DFT results

Y₂SnSiO₇ (Cm) | MACE-MPA-0 (machine-learned potential) | lowest ω_opt(Γ) (< 0 if imaginary) 99.72 cm-1
PbSnSe3 (R3m) | rev-vdW-DF2 | volume per atom 27.2 Å3/atom